crystal  case  functional  remark  log10 of the Eyring rate per bond in s⁻¹ (80 °C, 1 mol/L of etchant)
cleavage of the Si-H bond of SiH2(CH3)-H (a cluster model of hydrogen-rich SiC or SiCO) by OH⁻ in aqueous solution  extra explicit waters: 3, etchant: 1 M, mechanism: associative  r2SCAN-D4/SMD//B3LYP-D4  this method missed its lab check; the change with temperature is unreliable  2.5